Computed values

Compound, Case, Method, Remark, Result
amorphous InGaZnO4 of low density (4.75 g/cm³), "12 O atoms (those within 4 Å of the defect) at interstitial H (charge -1; as H on metal; nearest metals Zn at 1.7 Å, In at 2.1 Å, Zn at 2.9 Å, In at 2.9 Å and Ga at 3.3 Å)", DFT (r2SCAN), "not checked against measurements; a learned potential made the glass; usually not the lowest form at this charge; without the cell's charged background, about 0.2 eV higher per unit of positive charge", average initial-state O 1s core-level binding energy shift relative to the same atoms in the defect-free structure -0.27 eV
amorphous In-Ga-Zn oxide (In:Ga:Zn = 1:1:2), "11 O atoms (those within 4 Å of the defect) at an O vacancy (charge 0; the missing O was bonded to 2 Ga and 1 Zn; nearest metals Ga at 1.6 Å, Ga at 1.6 Å, Zn at 2.4 Å, Zn at 3.2 Å and Zn at 3.6 Å)", DFT (r2SCAN), not checked against measurements; a learned potential made the glass, average initial-state O 1s core-level binding energy shift relative to the same atoms in the defect-free structure 0.06 eV
HfO2/nitrided SiO2 on Si(001), model's 11 O atoms bonded to four Hf in the amorphous HfO2 in a stack, PBEsol on HSE06 geometries, atoms' shifts narrowly missed their lab check; one small model of the interface; includes this model's interface dipole, "mean initial-state O 1s chemical shift referenced to the average binding energy in the interior of the amorphous SiO2 on the upper channel surface 0.18 eV; lowest oxygen 1s binding-energy shift without final-state effects, measured from the mean line position inside the amorphous SiO2 on the channel's upper surface -0.14 eV; highest O 1s binding-energy shift in the initial-state approximation, referenced to the average inside the amorphous SiO2 on top of the channel 0.52 eV"
amorphous indium gallium zinc oxide with an atomic ratio of In:Ga:Zn = 2:2:1, "11 O atoms (those within 4 Å of the defect) at interstitial H (charge -1; as H on metal; nearest metals Ga at 1.6 Å, In at 2.5 Å, Zn at 3.3 Å, Zn at 3.3 Å and In at 3.3 Å)", DFT (r2SCAN), "not checked against measurements; a learned potential made the glass; usually not the lowest form at this charge; without the cell's charged background, about 0.2 eV higher per unit of positive charge", average initial-state O 1s core-level binding energy shift relative to the same atoms in the defect-free structure -0.10 eV
a-In-Zn-O (cation ratio In:Zn = 1:1), "11 O atoms (those within 4 Å of the defect) at an O vacancy (charge +2; the missing O was bonded to 4 In; nearest metals In at 2.1 Å, In at 2.3 Å, In at 2.6 Å, In at 2.7 Å and Zn at 3.0 Å)", DFT (r2SCAN), "not checked against measurements; a learned potential made the glass; includes a lasting rearrangement of the glass; without the cell's charged background, about 0.2 eV higher per unit of positive charge", average initial-state O 1s core-level binding energy shift relative to the same atoms in the defect-free structure -0.05 eV
amorphous indium gallium zinc oxide with an atomic ratio of In:Ga:Zn = 1:3:2, "12 O atoms (those within 4 Å of the defect) at interstitial H (charge -1; as H on metal; nearest metals Ga at 1.5 Å, Zn at 2.6 Å, Ga at 3.0 Å, Ga at 3.0 Å and Ga at 3.1 Å)", DFT (r2SCAN), "not checked against measurements; a learned potential made the glass; usually not the lowest form at this charge; without the cell's charged background, about 0.2 eV higher per unit of positive charge", average initial-state O 1s core-level binding energy shift relative to the same atoms in the defect-free structure -0.26 eV